## LiBeAs (P63mc), (11-20) surface, 9.6 Å film
DFT (PBEsol) results
ionization potential: 4.01 eV

## ZrAg2In (P4mm), (110) surface, 6.8 Å film
DFT (PBEsol) results
surface energy: 1.22 J/m2